Compound & Space group & Case & Method & 3D percolation barrier for oxygen vacancy hopping, computed with a machine-learning force field (MLFF) [eV] \\
\hline
Ca2Hf7O16 & R-3 & ion: O, by: vacancy, directions: 3 & a learned potential (on structures that it relaxed and DFT didn't) & 2.12 \\